With DFT-r2SCAN, we obtain for GeO<sub>2</sub> (germanium dioxide) in No. 122 a highest zone-centre vibration of the computed cell of 943.8 cm⁻¹. With DFT-HSE06, we obtain for Cd<sub>3</sub>HgSeS<sub>2</sub>Te in No. 8 a highest zone-centre vibration of the computed cell of 261.0 cm⁻¹ and an energy of mixing from Cd3HgSe3Te and Cd3HgS3Te in the Cm structure of -0.008 meV/atom. Calculations on Au<sub>2</sub>MnGeS<sub>4</sub> in No. 82 with DFT-PBEsol yield a highest zone-centre vibration of the computed cell of 363.5 cm⁻¹ and a largest spin moment on one atom of 3.928 μB. Calculations on Mn<sub>3</sub>B<sub>4</sub> in No. 71 with DFT-HSE06 (remark: doubtful) yield a highest zone-centre vibration of the computed cell of 895.5 cm⁻¹. Calculations on L10 CoPd with EAM (force field) yield a highest zone-centre vibration of the computed cell of 262.3 cm⁻¹. Calculations on Ba<sub>2</sub>S<sub>3</sub> in No. 2 with DFT-r2SCAN yield a highest zone-centre vibration of the computed cell of 261.2 cm⁻¹. With DFT (LDA), we obtain for NaAgLiSb in P63mc a highest zone-centre vibration of the computed cell of 344.4 cm⁻¹. With DFT-r2SCAN, we obtain for Ca<sub>2</sub>SnSe<sub>3</sub> in No. 71 a highest zone-centre vibration of the computed cell of 220.5 cm⁻¹.